1. free-standing (010) slab of polar orthorhombic (Pca21) HfO2 with 8 cation layers, polar axis ∥ c, adsorbate-free: PBEsol on r2SCAN+rVV10 geometries (remark: not checked against measurements) surface energy (mean of both faces) 1.92 J/m², energy relative to the bulk monoclinic (P21/c) phase 453.4 meV per cation, energy of the crystal that it was cut from relative to the bulk monoclinic (P21/c) phase 60.0 meV per cation, magnitude of the difference between its faces' vacuum levels 0.00 eV
2. free-standing Hf0.5Zr0.5O2 slab (parent phase: tetragonal P42/nmc, orientation: (110), cation layers: 8), Miller indices referred to a 3.6 × 3.6 × 5.2 Å cell, alternating Hf and Zr planes, 2 O each replaced by 2 F per surface per 26 Å² cell: PBEsol on r2SCAN+rVV10 geometries (remark: not checked against measurements; it may have no barrier to the lower form; only metastable) surface energy (mean of both faces, relative to the crystal and free HF and H2O at 0 K) -1.29 J/m², energy relative to the bulk monoclinic (P21/c) phase and free HF and H2O at 0 K -158.4 meV per cation, energy change from the bare film (per O replaced by 2 F, taking up HF and giving off H2O, negative if favorable) -2.474 eV, magnitude of the difference between its faces' vacuum levels 0.07 eV
3. freestanding (010)-oriented monoclinic ZrO2 (P21/c) thin film with a thickness of 6 cation layers, with 2 adsorbed NH3 per face in a 27 Å² surface unit cell: LDA on r2SCAN+rVV10 geometries (remark: not checked against measurements) surface energy (mean of both faces, relative to the crystal and free NH3 at 0 K) 0.33 J/m², energy relative to the bulk monoclinic (P21/c) phase and free NH3 at 0 K 90.9 meV per cation, energy change from the bare film (per NH3 taken up, negative if favorable) -1.049 eV